Simulation summary

[r²SCAN shifted to the HSE06 gap] Ba3Yb2O5Cl2 (I4/mmm): direct absorption onset at α = 1 μm⁻¹ = 4.98 eV, calculated absorption onset energy minus bandgap = 0.07 eV, direct absorption onset at α = 10 μm⁻¹ = 5.82 eV, absorption coefficient at 589 nm from direct transitions = 0.00 per μm, ideal PCE at 0.5 μm absorber thickness (direct transitions only) = 0.0 %
[r²SCAN+rVV10 shifted to the HSE06 gap] C13H7Cl3O3 (P-1): direct absorption onset at α = 1 μm⁻¹ = 3.12 eV, calculated absorption onset energy minus bandgap = 0.00 eV, direct absorption onset at α = 10 μm⁻¹ = 3.24 eV, absorption coefficient at 589 nm from direct transitions = 0.00 per μm, ideal PCE at 0.5 μm absorber thickness (direct transitions only) = 3.2 %
[r²SCAN shifted to the HSE06 gap] Ba2(NO3)(OH)3 (P-62m): direct absorption onset at α = 1 μm⁻¹ = 5.01 eV, calculated absorption onset energy minus bandgap = 0.44 eV, direct absorption onset at α = 10 μm⁻¹ = 6.81 eV, absorption coefficient at 589 nm from direct transitions = 0.00 per μm, ideal PCE at 0.5 μm absorber thickness (direct transitions only) = 0.0 %
[r²SCAN shifted to the HSE06 gap] lutetium oxycarbonate (Fmm2): direct absorption onset at α = 1 μm⁻¹ = 6.12 eV, calculated absorption onset energy minus bandgap = 0.21 eV, direct absorption onset at α = 10 μm⁻¹ = 7.26 eV, absorption coefficient at 589 nm from direct transitions = 0.00 per μm, ideal PCE at 0.5 μm absorber thickness (direct transitions only) = 0.0 %
[r²SCAN+U shifted to the HSE06 gap] MgNiF6 (R-3): direct absorption onset at α = 1 μm⁻¹ = 4.23 eV, calculated absorption onset energy minus bandgap = 0.06 eV, direct absorption onset at α = 10 μm⁻¹ = 4.37 eV, absorption coefficient at 589 nm from direct transitions = 0.00 per μm, ideal PCE at 0.5 μm absorber thickness (direct transitions only) = 0.0 %
[r²SCAN shifted to the HSE06 gap] hurlbutite (CaBe2(PO4)2): direct absorption onset at α = 1 μm⁻¹ = 8.73 eV, calculated absorption onset energy minus bandgap = 0.85 eV, direct absorption onset at α = 10 μm⁻¹ = 9.17 eV, absorption coefficient at 589 nm from direct transitions = 0.00 per μm, ideal PCE at 0.5 μm absorber thickness (direct transitions only) = 0.0 %
[r²SCAN+rVV10 shifted to the HSE06 gap] RbAgMgSe2 (Cmme): direct absorption onset at α = 1 μm⁻¹ = 3.24 eV, calculated absorption onset energy minus bandgap = 0.41 eV, direct absorption onset at α = 10 μm⁻¹ = 3.82 eV, absorption coefficient at 589 nm from direct transitions = 0.00 per μm, ideal PCE at 0.5 μm absorber thickness (direct transitions only) = 2.5 %
[r²SCAN+rVV10 shifted to the HSE06 gap] C16H10CrO6S (P2_1/m): direct absorption onset at α = 1 μm⁻¹ = 2.87 eV, calculated absorption onset energy minus bandgap = 0.06 eV, direct absorption onset at α = 10 μm⁻¹ = 2.91 eV, absorption coefficient at 589 nm from direct transitions = 0.00 per μm, ideal PCE at 0.5 μm absorber thickness (direct transitions only) = 5.5 %
[r²SCAN+U shifted to the HSE06 gap] K2Ni3F8 (C2/m): direct absorption onset at α = 1 μm⁻¹ = 6.41 eV, calculated absorption onset energy minus bandgap = 0.40 eV, direct absorption onset at α = 10 μm⁻¹ = 7.97 eV, absorption coefficient at 589 nm from direct transitions = 0.00 per μm, ideal PCE at 0.5 μm absorber thickness (direct transitions only) = 0.0 %
[r²SCAN+rVV10 shifted to the HSE06 gap] C13H20BrNO4 (P-1): direct absorption onset at α = 1 μm⁻¹ = 4.96 eV, calculated absorption onset energy minus bandgap = 0.16 eV, direct absorption onset at α = 10 μm⁻¹ = 5.14 eV, absorption coefficient at 589 nm from direct transitions = 0.00 per μm, ideal PCE at 0.5 μm absorber thickness (direct transitions only) = 0.0 %
[r²SCAN shifted to the HSE06 gap] K3CaHAs2O8 (C2/m): direct absorption onset at α = 1 μm⁻¹ = 6.68 eV, calculated absorption onset energy minus bandgap = 0.72 eV, direct absorption onset at α = 10 μm⁻¹ = 7.14 eV, absorption coefficient at 589 nm from direct transitions = 0.00 per μm, ideal PCE at 0.5 μm absorber thickness (direct transitions only) = 0.0 %
[r²SCAN+rVV10 shifted to the HSE06 gap] C14H10Cl3NO4 (C2): direct absorption onset at α = 1 μm⁻¹ = 4.18 eV, calculated absorption onset energy minus bandgap = 0.02 eV, direct absorption onset at α = 10 μm⁻¹ = 4.25 eV, absorption coefficient at 589 nm from direct transitions = 0.00 per μm, ideal PCE at 0.5 μm absorber thickness (direct transitions only) = 0.0 %
[r²SCAN+rVV10 shifted to the HSE06 gap] Hg3GeTe2F6 (P-3m1): direct absorption onset at α = 1 μm⁻¹ = 3.66 eV, calculated absorption onset energy minus bandgap = 0.32 eV, direct absorption onset at α = 10 μm⁻¹ = 3.69 eV, absorption coefficient at 589 nm from direct transitions = 0.00 per μm, ideal PCE at 0.5 μm absorber thickness (direct transitions only) = 0.6 %
[r²SCAN+rVV10 shifted to the HSE06 gap] NaZn(OH)3·3H2O (P-1): direct absorption onset at α = 1 μm⁻¹ = 5.73 eV, calculated absorption onset energy minus bandgap = 0.11 eV, direct absorption onset at α = 10 μm⁻¹ = 6.50 eV, absorption coefficient at 589 nm from direct transitions = 0.00 per μm, ideal PCE at 0.5 μm absorber thickness (direct transitions only) = 0.0 %
[r²SCAN shifted to the HSE06 gap] Mg4GeS6 (Cc): direct absorption onset at α = 1 μm⁻¹ = 4.00 eV, calculated absorption onset energy minus bandgap = 0.82 eV, direct absorption onset at α = 10 μm⁻¹ = 4.84 eV, absorption coefficient at 589 nm from direct transitions = 0.00 per μm, ideal PCE at 0.5 μm absorber thickness (direct transitions only) = 0.6 %
[r²SCAN+rVV10 shifted to the HSE06 gap] C14H14N8S4 (P2_1/c): direct absorption onset at α = 1 μm⁻¹ = 2.96 eV, calculated absorption onset energy minus bandgap = 0.01 eV, direct absorption onset at α = 10 μm⁻¹ = 4.05 eV, absorption coefficient at 589 nm from direct transitions = 0.00 per μm, ideal PCE at 0.5 μm absorber thickness (direct transitions only) = 2.5 %
[r²SCAN+rVV10 shifted to the HSE06 gap] C17H18N2O (P2_1): direct absorption onset at α = 1 μm⁻¹ = 5.06 eV, calculated absorption onset energy minus bandgap = 0.05 eV, direct absorption onset at α = 10 μm⁻¹ = 5.38 eV, absorption coefficient at 589 nm from direct transitions = 0.00 per μm, ideal PCE at 0.5 μm absorber thickness (direct transitions only) = 0.0 %
[r²SCAN shifted to the HSE06 gap] BaZn3(BO3)2F2 (P-3): direct absorption onset at α = 1 μm⁻¹ = 6.37 eV, calculated absorption onset energy minus bandgap = 0.69 eV, direct absorption onset at α = 10 μm⁻¹ = 7.17 eV, absorption coefficient at 589 nm from direct transitions = 0.00 per μm, ideal PCE at 0.5 μm absorber thickness (direct transitions only) = 0.0 %
[r²SCAN shifted to the HSE06 gap+SOC] Cs3Tl3PbBr8 (R-3m): direct absorption onset at α = 1 μm⁻¹ = 3.81 eV, calculated absorption onset energy minus bandgap = 0.22 eV, direct absorption onset at α = 10 μm⁻¹ = 4.00 eV, absorption coefficient at 589 nm from direct transitions = 0.00 per μm, ideal PCE at 0.5 μm absorber thickness (direct transitions only) = 0.3 %
[r²SCAN+rVV10 shifted to the HSE06 gap] KPbBiCl6 (P-31c): direct absorption onset at α = 1 μm⁻¹ = 4.62 eV, calculated absorption onset energy minus bandgap = 0.36 eV, direct absorption onset at α = 10 μm⁻¹ = 4.90 eV, absorption coefficient at 589 nm from direct transitions = 0.00 per μm, ideal PCE at 0.5 μm absorber thickness (direct transitions only) = 0.0 %
[r²SCAN+rVV10 shifted to the HSE06 gap] K2ReI2Cl4 (I4/mmm): direct absorption onset at α = 1 μm⁻¹ = 3.10 eV, calculated absorption onset energy minus bandgap = 0.27 eV, direct absorption onset at α = 10 μm⁻¹ = 3.14 eV, absorption coefficient at 589 nm from direct transitions = 0.00 per μm, ideal PCE at 0.5 μm absorber thickness (direct transitions only) = 2.7 %
[r²SCAN shifted to the HSE06 gap] CsEuO2 (P6_3/mmc): direct absorption onset at α = 1 μm⁻¹ = 3.66 eV, calculated absorption onset energy minus bandgap = 0.55 eV, direct absorption onset at α = 10 μm⁻¹ = 3.77 eV, absorption coefficient at 589 nm from direct transitions = 0.00 per μm, ideal PCE at 0.5 μm absorber thickness (direct transitions only) = 0.8 %
[r²SCAN+rVV10 shifted to the HSE06 gap] C8H6O6Pb (P-1): direct absorption onset at α = 1 μm⁻¹ = 3.83 eV, calculated absorption onset energy minus bandgap = 0.07 eV, direct absorption onset at α = 10 μm⁻¹ = 4.18 eV, absorption coefficient at 589 nm from direct transitions = 0.00 per μm, ideal PCE at 0.5 μm absorber thickness (direct transitions only) = 0.2 %
[r²SCAN+rVV10 shifted to the HSE06 gap] Tl3PuCl6 (P2_1/c): direct absorption onset at α = 1 μm⁻¹ = 5.29 eV, calculated absorption onset energy minus bandgap = 1.77 eV, direct absorption onset at α = 10 μm⁻¹ = 5.70 eV, absorption coefficient at 589 nm from direct transitions = 0.00 per μm, ideal PCE at 0.5 μm absorber thickness (direct transitions only) = 0.1 %